{"compound": "Ba4 S1 Se3", "space_group": "#65", "system": "biaxially strained by -1.2% in the (100) plane", "method": "PBEsol", "ε(0)": 14}
{"compound": "Ba1 O2", "space_group": "#71", "method": "LDA", "ε(0)": 12, "experimental value": "Ba1 O2 (C11, I4/mmm): static permittivity 10.7 (at 2 MHz)"}
{"compound": "Al1 In1 Se6 Zn3", "space_group": "#146", "method": "r²SCAN", "ε(0)": 10}
{"compound": "SrO2", "space_group": "Cmcm", "method": "r²SCAN+D4", "ε(0)": 6}
{"compound": "Mg4 S2 Se3 Zn1", "space_group": "#44", "method": "r²SCAN", "ε(0)": 7}
{"compound": "In6 O12 W1", "space_group": "#148", "system": "ε_[0001] = -1.2%, uniaxial", "method": "PBEsol", "ε(0)": 40}
{"compound": "O3 Sn1 Ti1", "space_group": "#11", "method": "PBEsol", "ε(0)": 27}
{"compound": "Hf1 Mg2 O6 Ti1", "space_group": "#146", "method": "PBEsol", "ε(0)": 22}